DFT results

the C11b MoSi2(110) / 2.8 N atoms per nm² / C11b MoSi2(110) junction, listed from the bottom up, close-packed rows parallel by r2SCAN meta-GGA (remark: an idealized interface) => electrons lost per unit area by the N (Bader analysis, negative if gained) -6.4 e/nm²
C11b WSi2(110)/C11b WSi2(110) interface containing 7.1 × 10¹⁴ N atoms/cm², written bottom/top, parallel close-packed rows by r2SCAN meta-GGA (remark: an idealized interface; a lower structure may exist) => electrons lost per unit area by the N (Bader analysis, negative if gained) -15.8 e/nm²
Ir/Ir via interface, fcc (111) on both sides, with 3.5 N atoms/nm² at the interface, bottom-to-top order, close-packed directions parallel, both leads aligned by r2SCAN meta-GGA (remark: an idealized interface) => electrons lost per unit area by the N (Bader analysis, negative if gained) -3.2 e/nm²